First-principles data

| formula | symmetry | case | functional | remark | A_iso(¹⁷⁷Hf) [MHz] | dipolar ¹⁷⁷Hf hyperfine coupling constant T (A∥ = a_iso + 2T) [MHz] |
|---|---|---|---|---|---|---|
| monoclinic HfO₂ | P2₁/c, No. 14 | Hf-site La neighboring an interstitial Cu atom, charge -1, spin 1/2, about C1 symmetry, nucleus: Hf with 7 O at 2.10 to 2.26 Å and 1 Cu at 2.69 Å, 2.69 Å from the atom with the most spin | hybrid DFT (HSE06) | hardly checked against measurements for such a metal; this charge is never the stable one; the orbital term is left out, and may be large; the isotropic part lacks core polarization | -1.06 | 3.89 |